Compound; Space group; Case; Functional; Remark; Result
clean m-HfO2(-111); -; ligand transfer O* + GeF4 → O-GeF3* + F*, which hands F to a top Hf atom (originally bonded to 6 O), 1.31 nm² cell; r2SCAN+rVV10; -; "length of the new F-Hf bond in the product 1.95 Å; length of the new Ge-O bond in the product 1.71 Å"
Al_C at a C dangling-bond site backed by three Si atoms near the SiO2/4H-SiC{0001} interface; -; 0.9 Å into the 4H-SiC from interface 2, the C face, (000-1), of 4H-SiC against SiO2; HSE06; "one site in one model; its depth differs with its charge; this method missed its lab check"; isotropic Al-27 hyperfine coupling of the atom with the most spin (charge state -1) 1200.4 MHz
w-AlN; -; Ge-for-Al substitution complexed with an interstitial H atom, charge -1, spin 1/2, about Cs symmetry, nucleus: Al with 4 N at 1.85 to 1.90 Å, 3.18 Å from the atom with the most spin; HSE06; this charge is never the stable one; "quadrupole coupling eQVzz/h of ²⁷Al -3.93 MHz; field-gradient asymmetry η 0.77; net spin on the atom (in its Voronoi cell) 0.000 electrons; net s spin on the atom (in its PAW sphere) -0.001 electrons; net p spin on the atom (in its PAW sphere) -0.001 electrons"
aq. reaction producing CH3COOH + SiH(OH)3 from CH3C(O)OOH + SiH2(OH)2; -; undissociated molecules at 1 mol/L in pure water, no explicit solvent; LC-ωPBE-D3(BJ)/SMD//B3LYP-D4; checked against only a few measurements; Gibbs energy of reaction at 25 °C -453.4 kJ/mol
dimerized Si0.5Ge0.5(100)-(2×1) with all dimer atoms singly capped by hydrogen; -; "etch step (*Si)GeF3 + HF(g) + H2O(g) → *SiH + GeF4(g) + H2O(g) (HF breaking the last Ge-Si back bond, with H2O as the proton's relay; once the site has reacted with 2 HF), at the Ge that starts bonded to F at 1.73, F at 1.75, F at 1.75 and Si at 2.39 Å, whose 2.39 Å bond breaks, 1.22 nm² cell"; r2SCAN+rVV10; "this method missed its lab check on barriers; a lower path may exist; one random arrangement of the alloy"; "activation barrier (from the adsorbed state) 2.25 eV; transition-state energy (relative to the separated reactants) 1.19 eV"
amorphous ternary oxide containing indium and zinc in a mole ratio of 1 to 5; -; "O atom (neighbours Zn at 1.91 Å (which has 3 O), Zn at 2.07 Å (4 O), Zn at 2.14 Å (4 O), In at 2.14 Å (5 O); 2.35 Å from the defect) at an O vacancy (charge +2; the missing O was bonded to 1 In and 3 Zn; nearest metals Zn at 1.7 Å, Zn at 1.9 Å, Zn at 2.5 Å, In at 2.7 Å and Zn at 3.3 Å), 1 eV broadening, energy scale calibrated to ZnO's measured peak"; r2SCAN with half a core hole; "not checked against measurements; a learned potential made the glass; includes a lasting rearrangement of the glass"; "peak cross-section of the O K-edge absorption (1st of 3 peaks) 1.17 Mb; peak cross-section of the O K-edge absorption (2nd of 3 peaks) 1.09 Mb; peak cross-section of the O K-edge absorption (3rd of 3 peaks) 0.55 Mb"
gas-phase abstraction Hf(N(CH3)2)3Cp + H → Hf(CH3NCH2)(N(CH3)2)2Cp + H2; -; -; r2SCAN-D4//ωB97X-D3(BJ); the same calculation in ωB97M-V missed its lab check on transition metals' reaction enthalpies; reaction enthalpy at 298 K -77.2 kJ/mol
fourth intermediate in the aqueous cleavage of the Si-Sn bond of SiH2(OH)-SnH3 (a cluster model of SiGeSn) by HF2⁻; -; "3 further explicit waters, etchant at 1 mol/L, associative path; at this point: with the bond broken and a new group on the center"; B3LYP-D4/C-PCM; -; Si-Sn distance (bond to the leaving group) 5.427 Å
Pt; Fm-3m, No. 225; one phosphorus atom captured by a single vacancy, P next to 8 Pt; r²SCAN; "run without spin, though r2SCAN would give the crystal moments; rough, from a coarse k-mesh"; relaxation volume 1.8 Å³
diamond cubic Si; Fd-3m; Au on Si's site next to Sb on Si's site, charge 0, spin 1, about C3v symmetry, nucleus: Si with 4 Si at 2.35 to 2.37 Å, 3.83 Å from the atom with the most spin, mean of 6 alike; r2SCAN on HSE06 geometries; the ground state is unsure; net spin on the atom (in its Voronoi cell) 0.039 electrons
CH3 on Ru/Si-terminated RuSi(110) (CsCl type) with 14.4 Si/nm² precoverage; -; 0.97 nm² cell; optB88-vdW//rev-vdW-DF2; "the same calculation in rev-vdW-DF2 missed its lab check on clean surfaces; the surface itself rearranges; the layer rearranges into a higher form than its reference, and a lower one may exist"; "adsorption energy (negative if bound) -2.56 eV; change in adsorption energy from the clean surface (positive if weaker) -0.77 eV"
MoC; P-6m2; dissolved Au, rich limits set by the pure elements or spontaneous vacancies, ignoring other compounds; r²SCAN; not checked against measurements; "equilibrium activation energy of diffusion as an interstitial, from its most stable site (Mo-rich) 8.90 eV; equilibrium activation energy of diffusion as an interstitial, from its most stable site (C-rich) 9.33 eV"
amorphous ternary oxide containing indium and gallium in a mole ratio of 1 to 5; -; "O atom (bonded to 3 Ga; 3.03 Å from the defect) at an O vacancy holding one H (charge +1; as H on metal; the missing O was bonded to 3 Ga; nearest metals Ga at 1.9 Å, Ga at 2.2 Å, Ga at 2.5 Å, Ga at 3.4 Å and Ga at 3.4 Å)"; HSE06 on r2SCAN geometries; "such values missed their lab check; a learned potential made the glass; includes a lasting rearrangement of the glass"; quadrupole coupling C_Q of ¹⁷O 5.01 MHz
an adlayer of atomic Si on Ir(100); -; 1.19 nm² cell; r2SCAN+rVV10//rev-vdW-DF2; at best metastable in rev-vdW-DF2; mean formation energy per adsorbate (13.4 per nm², against SiH4(g) and H2(g)) -1.44 eV
TiO2(001) (anatase, hydroxylated, terminal OH at 4.7 nm⁻²); -; "surface O atom (bonded to Ti, and to Al of the adsorbate; 0.2 Å below the adsorbate-free surface's top heavy atom) beside the adsorbed product of the step O-H* + AlCl3 → O-AlCl2* + HCl, coverage 0.78 per nm²"; PBEsol ΔSCF on r2SCAN+rVV10 geometries; "its lab check passed, but had no case like this; the real surface's full reconstruction is left out; the product may have lower forms"; "core-level O 1s binding energy (from the vacuum level of the adsorbate-free surface, calibrated to one measured line) 535.72 eV; core-level O 1s binding-energy shift (relative to the substrate's own line) 0.03 eV"
the reaction SiH(CH3)3* → SiH(CH3)2* + CH3* on Mo(110) precovered with 10.7 F per nm²; -; 1.12 nm² cell; harmonic transition-state theory on r2SCAN+rVV10//rev-vdW-DF2; "the same calculation in rev-vdW-DF2 missed its lab check on clean surfaces' barriers; the layer rearranges into a higher form than its reference, and a lower one may exist; the layer has a lower arrangement that the search missed; only an estimate, as no saddle converged; may be too fast, as any rise to the separated fragments isn't counted"; "log10 of the forward rate constant in s⁻¹ (200 °C) 0.4; log10 of the forward rate constant in s⁻¹ (300 °C) 2.4; log10 of the forward rate constant in s⁻¹ (400 °C) 3.8"
MgZn3Se4; P-43m, No. 215; Zr-for-Mg substitution, an ordered alloy, with the pure elements as reservoirs; HSE06; "a hybrid suits this metal reservoir poorly; not checked against measurements"; "formation energy with Fermi level in mid gap 0.89 eV; most stable charge with Fermi level in mid gap 2 e; formation energy with Fermi level at valence band top (charge +2) -1.75 eV; formation energy with Fermi level at valence band top (charge +1) -0.27 eV; formation energy with Fermi level at valence band top (charge 0) 2.15 eV"
C; Fd-3m; S on C's site next to S on C's site, charge -1, spin 1/2, about Cs symmetry, nucleus: C with 4 C at 1.48 to 1.56 Å, 2.43 Å from the atom with the most spin, mean of 2 alike; HSE06; -; "principal ¹³C hyperfine value (smallest in size) 31.0 MHz; principal ¹³C hyperfine value (middle in size) 31.7 MHz; principal ¹³C hyperfine value (largest in size) 36.7 MHz; core-polarization part of the isotropic ¹³C hyperfine coupling 0.32 MHz"
a-InGaZnO4 at a low density of 4.75 g/cm³; -; "In atom (neighbours O at 2.12, 2.16, 2.18 and 2.31 Å; nearest metal Ga at 3.01 Å; 2.99 Å from the defect) with the most spin in its sphere at an O vacancy holding one H (charge 0; as H on metal; the missing O was bonded to 3 In; nearest metals In at 2.3 Å, In at 2.3 Å, In at 3.0 Å, Zn at 3.2 Å and Ga at 3.2 Å)"; LAK on r2SCAN geometries; "a learned potential made the glass; this form is never the stable one in HSE06"; "net s spin on the atom (in its PAW sphere) 0.183 electrons; net p spin on the atom (in its PAW sphere) 0.083 electrons; net d spin on the atom (in its PAW sphere) -0.003 electrons"
Ni2Si(001); Pnma, No. 62; Co2Si-type structure, axes b < a < c, 21.0 Å slab, relaxed in the 1×1 cell, cut between atomic planes 0.63 Å apart, with Ni outermost on both sides, for the Ni atom 1.65 Å below the outermost atom; r²SCAN; -; "outward displacement from the bulk site 0.05 Å; lateral displacement from the bulk site 0.04 Å; Bader charge -0.33 e; shortest Ni-Si distance 2.269 Å"
solid La(bipy)(hfac)3; -; molecular crystal, space group P-1, 4 formula units per primitive cell, hypothetical packing copied from the Tb analogue, an ordered model of a disordered crystal; PBE0-D4//rev-vdW-DF2; the same calculation in rev-vdW-DF2 missed its lab check on differences between like compounds; "static sublimation energy (no vibrations) 152.8 kJ/mol; sublimation enthalpy at 298 K (estimated as the static energy minus 2RT) 147.8 kJ/mol; D4 dispersion part of the static sublimation energy 178.1 kJ/mol"
gas-phase dissociative ionization e⁻ + YCl2(OtBu) → YCl2 + OtBu⁺ (rearranged) + 2 e⁻; -; -; ωB97M-V//ωB97X-D3(BJ); not checked against measurements; thermochemical threshold energy at 0 K 11.02 eV
OsAl; Pm-3m; W migration by the vacancy mechanism, starting from W on Os's site and a vacancy of Os, whose lowest pair has W moved to Al's site; r²SCAN; "not checked against measurements; an upper bound; activation energies built on it missed their lab check"; "migration barrier (in all three dimensions) 3.53 eV; top of the highest hop in which the guest moves (above the lowest guest-vacancy pair) 2.60 eV"
neutral loss of C2H4 on electron ionization of gaseous NbCl5(C2H4) (products: NbCl5⁺ + C2H4 + 2 e⁻); -; -; ωB97M-V//ωB97X-D3(BJ); not checked against measurements; thermochemical threshold energy at 0 K 10.45 eV